Computed values

compound  case  method  remark  band composition (share of the assigned motion) [%]
Ru(0001) with 0.25 ML of O in hcp hollows, (2×2)  band of the antisymmetric deformation of CH3 bonded to N (the lower in wavenumber of 2 such; one mode per cell) at the reacting site after the step Hf(NMe2)4 → Hf(NMe2)3* + NMe2*, 1.0 nm² cell  r²SCAN+rVV10  the product may have lower forms  77
adsorbate-free Co(0001)  band of the bend of CH bonded to two C and two Co (the lower in wavenumber of 2 such; one mode per cell) at the reacting site after the step aniline → NHPh* + H* (aniline dissociates at a bond to H), 0.8 nm² cell  r²SCAN+rVV10  the product may have lower forms  64
otherwise H-passivated Si(001)-(2×1) surface  band of the Ge-Si stretch of SiH3 bonded to Ge (mixed with the motion of the slab's own bonds; one mode per cell) at the reacting site after the step SiH3CH3(g) → SiH3* + CH3* (at the two atoms of one dimer (bare Si and bare Ge)), 2.4 nm² cell  r²SCAN+rVV10  the product may have lower forms; less sure, as it couples to atoms that were held  68
(10-10) face of AlN whose topmost Al atoms each carry one OH and whose topmost N atoms each carry one H  band of the bend of OH bonded to Al (2 modes per cell) at the reacting site after the step O-H* + HfCl4 → O-HfCl3* + HCl, 0.9 nm² cell  r²SCAN+rVV10  the product may have lower forms  75
hydroxylated α-cristobalite SiO2(101) (single silanols, 4.9 OH/nm²)  band of the antisymmetric Si-C stretch of CH3 bonded to Si (mixed with the motion of the slab's own bonds; rock of CH3 bonded to Si; 2 modes per cell) at the reacting site before the step O-SiMe3* + HfCl4 → O-HfCl3* + SiMe3Cl (earlier: SiMe3(NMe2) binds at O-H and loses NMe2 as HNMe2), 1.6 nm² cell  r²SCAN+rVV10  less sure, as it couples to atoms that were held  27
adsorbate-free Rh(111)  band of the skeletal bend at CH bonded to two C and Rh (mixed with the antisymmetric Rh-C stretch of CH bonded to two C and Rh; Rh-C stretch of CH bonded to two C and Rh; the 3rd highest in wavenumber of 3 such; one mode per cell) at the reacting site after the step RuCp2 → Ru(C5H5)* + C5H5*, 1.0 nm² cell  r²SCAN+rVV10  the product may have lower forms  35
hydroxylated α-Al2O3(0001) (15.3 bridging OH/nm²)  band of the bend of OH bonded to two Al (mixed with the bend of OH bonded to two Al and Ru; the lower in wavenumber of 2 such; one mode per cell) at the reacting site after the step O-H* + RuCp2 → O-Ru(C5H5)* + CpH, 1.4 nm² cell  r²SCAN+rVV10  the product may have lower forms; less sure, as it couples to atoms that were held  44
hydroxylated monoclinic HfO2(-111), with 2.3 terminal OH and 2.3 bridging OH per nm²  band of the skeletal bend at Hf bonded to five O (mixed with the Hf-O stretch of O bonded to C and two Hf; 2 modes per cell) at the reacting site after the step O-H* + Hf(OMe)4 → O-Hf(OMe)3* + MeOH, 1.3 nm² cell  r²SCAN+rVV10  the product may have lower forms; less sure, as it couples to atoms that were held  41
amorphous InGaZnO4 with 6.9 OH per nm²  band of the skeletal bend at O bonded to Al, C and Ga (mixed with the Al-O stretch of O bonded to Al, C and Ga; one mode per cell) at the reacting site before the step O-AlMe(OiPr)* + H2O → O-Al(OH)(OiPr)* + CH4 (earlier: AlMe2(OiPr) monomer binds at O-H and loses Me as CH4), 1.2 nm² cell  r²SCAN+rVV10  one small patch, and a learned potential made the glass  22
H-saturated Ge(100)-2×1 (two H per dimer, one on each Ge)  band of the rock of CH3 bonded to N (mixed with the rock of CH3 bonded to C; rock of CH2 bonded to C and N; the higher in wavenumber of 2 such; one mode per cell) at the reacting site after the step Ge-H* + Hf(NEtMe)4 → Ge-NEtMe* + HfH(NEtMe)3, 1.3 nm² cell  r²SCAN+rVV10  the product may have lower forms  38
bare hexagonal-structure La2O3(0001) slab  band of the umbrella of CH3 bonded to N (mixed with the antisymmetric deformation of CH3 bonded to N; 2 modes per cell) at the reacting site after the step SiMe3(NMe2) → SiMe3* + NMe2*, 1.2 nm² cell  r²SCAN+rVV10  the product may have lower forms  71
hydroxylated monoclinic ZrO2(001) (bridging OH density 7.5 nm⁻²)  band of the bend of OH bonded to two Zr (the 3rd highest in wavenumber of 3 such; 2 modes per cell) at the reacting site before the step O-H* + HfCl4 → O-HfCl3* + HCl, 1.1 nm² cell  r²SCAN+rVV10  less sure, as it couples to atoms that were held  78